Calculated properties

| Formula | Space group | Functional | Result |
|---|---|---|---|
| SrPdSi3 | I4mm | r²SCANh | D_calc 5.01 g cm⁻³ |
| Co3P | I-4 | GGA-PBE | D_calc 8.01 g cm⁻³; formation energy with respect to competing phases 89 meV/atom; cohesive energy E_c 4.98 eV per atom; density of states at the Fermi energy 1.06 per eV per atom |
| NiZrCl6 | Pnn2 | r²SCAN+U | D_calc 3.19 g cm⁻³ |
| WOs8Pd | Amm2 | r2SCAN meta-GGA | D_calc 21.16 g cm⁻³; cohesive energy E_c 7.67 eV per atom; density of states at the Fermi energy 0.59 per eV per atom |
| RbAgS | Cmcm | r2SCAN meta-GGA | D_calc 4.21 g cm⁻³; cohesive energy E_c 2.99 eV per atom |
| Ca2AuBi | Cmcm | GGA-PBE | D_calc 7.15 g cm⁻³; formation energy with respect to competing phases 57 meV/atom; cohesive energy E_c 3.13 eV per atom; density of states at the Fermi energy 0.31 per eV per atom |
| AgBaPrSe3 | Cmcm | GGA-PBE | D_calc 5.94 g cm⁻³; formation energy with respect to competing phases -44 meV/atom |
| Li2MnCl4 | Imma | r²SCAN+U | D_calc 2.42 g cm⁻³; formation energy with respect to competing phases -5 meV/atom |
| V5B2As | I4/mcm | r2SCAN meta-GGA | D_calc 6.51 g cm⁻³; formation energy with respect to competing phases -55 meV/atom; cohesive energy E_c 5.60 eV per atom; density of states at the Fermi energy 0.33 per eV per atom |
| KTlPb2S3 | Pm | r²SCAN+rVV10 | D_calc 6.13 g cm⁻³; cohesive energy E_c 3.41 eV per atom |
| LiHfPtIn | F-43m | r2SCAN meta-GGA | D_calc 12.14 g cm⁻³; cohesive energy E_c 4.83 eV per atom |
| U2CS | C2/m | r2SCAN meta-GGA | D_calc 11.54 g cm⁻³; cohesive energy E_c 6.40 eV per atom; density of states at the Fermi energy 0.529 per eV per atom |